First-principles data

[hybrid DFT (HSE06)] RbPt₂IrSe₆ (space group P6₃/mcm, no. 193): computed band gap = 1.86 eV
[the study of doping limits (r²SCAN, against HSE06's band edges)] LiCu₃Si₂O₆ (space group C2/m, no. 12): p-type doping limit above the valence-band top = -0.91 eV, n-type doping limit below the conduction-band bottom = 1.61 eV
[r²SCAN+rVV10] Ba3CoO5 (space group P4/ncc), neutral O vacancy, O-rich: formation energy = 2.54 eV
[DFT (r2SCAN)] Hf₅B₆ (space group Cmmm, no. 65), (010) surface plane: surface energy = 1.98 J/m²
[DFT (r2SCAN)] Sr2Ca3Si2N6 (space group C2/c): density = 3.68 g/cm³, energy above competing phases = -8 meV/atom, cohesive energy = 5.00 eV/atom
[r²SCAN+rVV10] NaCu₃S₂ (space group I4̄2d, no. 122): volume = 16.7 Å³ per atom
[PBE0] TlCa₁₆Si₇O₃₁F (space group Pm, no. 6): computed band gap = 4.68 eV
[r²SCAN+rVV10] CaMgSe₂ (space group Fd3̄m, no. 227): density = 4.02 g/cm³, energy above competing phases = 20 meV/atom, cohesive energy = 4.24 eV/atom